When BaIn$_{2}$Lu (P4/mmm, tetragonal) is calculated with DFT (PBEsol), the lowest optical phonon at the zone centre (negative if imaginary) is 66.00 cm⁻¹.

We ran MACE-MPA-0 (machine-learned potential) on MgMnNi4Au2N2 (I4/mmm) (-3% biaxial strain in the (100) plane, other dimensions held) (remark: not the ground state) and found that its energy relative to the unstrained cell is 24.98 meV/atom and its mean in-plane stress, positive in tension is -12.14 GPa.

When C$_{7}$Si$_{4}$Ti$_{3}$ (R3m, rhombohedral) is calculated with BEEF-vdW, the volume is 12 Å³/atom.

When PtPdNi2Si2 (P3m1) is calculated with DFT (PBEsol), the volume is 13 Å³/atom.

When Be3Hg3S4Se2 (P3m1) is calculated with hybrid DFT (HSE06), the theoretical smallest direct gap is 0.522 eV and the hole mass (harmonic mean over directions) is 0.315 m_e.

When AgAlBaGe$_{2}$ (I$\bar{4}$m2, tetragonal) is calculated with DFT (r2SCAN), the resistivity times mean free path, ρλ (along c) is 37.79 10⁻¹⁶ Ω m².

When Al$_{2}$Fe$_{3}$Sn (P$\bar{3}$m1, trigonal) is calculated with PBEsol+DMFT, the largest lasting moment of a d shell in the paramagnet is 0.452 μB, the largest instantaneous moment of a d shell is 1.699 μB and the mass enhancement of the quasiparticles is 1.575.

We ran DFT (r2SCAN) on HfTi3Se8 (P1) and found that its mean distance from Ti to its 7 nearest neighbours is 2.643 Å.

We ran hybrid DFT (HSE06) on FH$_{2}$K$_{2}$Rb (I4/mmm, tetragonal) and found that its volume is 23 Å³/atom.

We ran DFT (r2SCAN) on AsCMoTi (P$\bar{6}$m2, hexagonal) and found that its energy of formation is -0.7 eV/atom.

We ran DFT (PBEsol) on Mo$_{2}$N$_{4}$TaW (P$\bar{3}$m1, trigonal) and found that its volume is 10 Å³/atom.

When CoNiRe$_{4}$Sn$_{6}$ (Immm, orthorhombic) is calculated with vdW-DF-C09 (remark: doubtful: the cell and its end members may not have kept one structure), the energy of mixing from Re2CoSn3 and Re2NiSn3 in the Cmmm structure is -6.113 meV/atom.